First-principles data

formula, space group, case, theory, remark, result
amorphous ternary oxide containing indium and zinc in a mole ratio of 1 to 1, -, "O atom (bonded to 3 In and 1 Zn at 1.99 to 2.29 Å), defect-free quenched configuration #5", r2SCAN, such values missed their lab check; a learned potential made the glass, C_Q(¹⁷O) 2.86 MHz; quadrupole asymmetry parameter η 0.64
the product complex of the gas-phase protolysis Ru(CH2CHCH2)2(cod) + CH3OH → Ru(CH2CHCH2)(CH3O)(cod) + CH3CHCH2, -, "singlet; cod: 1,5-cyclooctadiene", ωB97X-D3(BJ), -, r_Ru–C (bond cleaved in the reaction) 2.40 angstrom; Ru-C Mayer bond order (bond broken by the reaction) 0.82; r_H–O (bond cleaved in the reaction) 3.58 angstrom; H-O Mayer bond order (bond broken by the reaction) 0.00; r_Ru–O (bond formed during the reaction) 2.07 angstrom; Mayer bond order for the ruthenium–oxygen bond established in the course of the reaction 0.57
gas-phase conversion of YCl₃ to Y(NH₂NH)Cl₂ via protonolysis by N₂H₄ with release of HCl, -, -, collision-limit rate theory on ωB97M-V//ωB97X-D3(BJ), "this method missed its lab check on rates; no saddle was found, and the real rate may be far lower; the pair may be trapped as a complex", log10 of an upper limit on the rate constant (cm³ molecule⁻¹ s⁻¹) at 100 °C in the high-pressure limit -16.3; log10 of an upper limit on the rate constant (cm³ molecule⁻¹ s⁻¹) at 200 °C in the high-pressure limit -14.9; log10 of an upper limit on the rate constant (cm³ molecule⁻¹ s⁻¹) at 300 °C in the high-pressure limit -14.0; log10 of an upper limit on the rate constant (cm³ molecule⁻¹ s⁻¹) at 400 °C in the high-pressure limit -13.3
monoclinic HfO₂, #14, "complex formed by Ti at the Hf position and a native O interstitial, charge +1, spin 1/2, about C1 symmetry, nucleus: O with 2 Hf at 2.05 to 2.07 Å and 1 Ti at 2.08 Å, 3.19 Å from the atom with the most spin", HSE06, "the sign means little, as η is near 1", ¹⁷O CQ 1.93 MHz; η 0.93
"(Sr, Nb)-codoped t-ZrO₂ (P42/nmc) with dopants on 6.25% and 12.5% of cation sites, respectively", -, "0 GPa, Zr₂₆Nb₄Sr₂O₆₄ quasirandom supercell, single configuration", r²SCAN+rVV10, "not checked against measurements; the tetragonal cell is distorted, and is tetragonal only on average", mean electronic dielectric constant 5.07
Ir(acac)(CO)* dissociation on Ir(100) (forming Ir(CO)* + acac*), -, acac: acetylacetonate, optB88-vdW//rev-vdW-DF2, this method puts whole depositions too far uphill, reaction energy with each species adsorbed separately -0.06 eV
gaseous BCl(NH2), -, name: amidochloroboron, binary-encounter-Bethe (BEB) theory on Hartree-Fock orbitals with an ωB97M-V threshold, this method missed its lab check, peak electron-impact total ionization cross section (TICS) 7.50 Å²
zincblende GaP, -, "complex formed by N at the P position and O at the P position, charge -1, atom: O with 3 Ga at 1.93 to 2.02 Å, part of the defect", HSE06 ΔSCF on r²SCAN geometries, such values missed their lab check; one k-point can split like atoms by about 0.3 eV, O 1s XPS chemical shift vs. O on the P site (q = +1) -1.11 eV
reaction SiHCl3* → SiCl3* + H* on Si-terminated MnP-type RhSi(011) (axes b < a < c) precovered with 3.8 PF3 per nm², -, slab area 1.58 × 10⁻¹⁴ cm² per cell, rev-vdW-DF2, this method missed its lab check on clean surfaces' barriers, activation energy (Ea) relative to the adsorbed reactant state 0.33 eV; transition-state energy relative to the gas-phase reactant -0.06 eV
(101)-oriented alpha-cristobalite SiO₂ with 4.9 Q3 Si-OH surface sites per nm², -, "band of the Si-O stretch of OH bonded to Si (the higher in wavenumber of 2 such; one mode per cell) at the reacting site before the step Zn-O-H* + Hf(NMe2)4 → Zn-O-Hf(NMe2)3* + HNMe2 (earlier: ZnMe2 binds at O-H and loses Me as CH4, then H2O replaces the grafted group's Me with OH, releasing CH4), computational cell 1.6 nm² in area", r²SCAN+rVV10, such values missed their lab check in r2SCAN+rVV10, band position (harmonic approximation) 983 cm⁻¹; ν̃_harm with H replaced by ²H 978 cm⁻¹
clean Al(111), -, "reaction W(CO)5* → W(CO)4* + CO* (further dissociation; following W(CO)6 → W(CO)5* + CO*; the grafted W is bonded to three Al of the surface), slab model with a 1.10 nm² lateral cell", r²SCAN+rVV10, -, transition-state interatomic distance of the W–C bond broken in the reaction 2.80 angstrom; lower limit of the transition-state imaginary frequency 100 cm⁻¹
surface reaction H₂(ad) → 2 H(ad) on Ru(0001) with coadsorbed CH₂CHCH₂ (2.9 nm⁻²), -, slab area 1.02 × 10⁻¹⁴ cm² per cell, harmonic transition-state theory on RPBE//rev-vdW-DF2, -, "log10 of the site-normalized backward rate constant in s⁻¹ at unit coverages, 300 °C 8.3; decadic logarithm of the reactive sticking coefficient at 300 °C in the absence of blocking by the layer -1.0"
Pt(CH3)2(CO)2 adsorbed on Si-terminated PtSi(011) (axes b < a < c) precovered with 3.8 N(CH3)2 per nm², -, slab area 1.58 × 10⁻¹⁴ cm² per cell, rev-vdW-DF2, this method missed its lab check on clean surfaces, E_ads (negative if bound) -0.74 eV
"layered hexagonal GaN alloyed with Mg and Ti (8.33% and 8.33% of the cation sublattice, respectively), flat layers imposed", -, "+2% biaxial strain relative to the wurtzite phase's (0001) plane, one Ga₄₀Mg₄Ti₄N₄₈ SQS cell", r2SCAN, not checked against measurements, cell parameter a 3.275 angstrom; c 4.782 angstrom
"4H-SiC(0001), with one H on each top Si atom", -, "etch step (*C)2SiF2 + HF(g) + H2O(g) → (*C)SiF3 + *CH + H2O(g) (HF breaking the Si-C back bond, with H2O as the proton's relay; once the site has reacted with 1 HF), 0.98 nm² cell", HSE06-D3(BJ)//r²SCAN+rVV10, not checked against measurements; on the hexagonally stacked one of this polytype's two terraces; other bonds change too, ΔE_rxn with reactants and products at infinite separation -0.49 eV; energy of reaction from infinitely separated reactants to surface-bound products prior to desorption -0.63 eV
T-phase (P42/nmc) ZrO₂ (101) film with 6 layers of metal ions and vacuum on both sides, -, "indices based on a 3.6 × 3.6 × 5.2 Å cell, adsorbate-free, 1 Sn on the Zr sublattice per 45 Å² cell, dopants in the innermost layers", one-shot HSE06 on r²SCAN+rVV10 orbitals and geometries, not checked against measurements, solution energy (taking up rutile SnO2 and giving off monoclinic ZrO2) 0.481 eV per Sn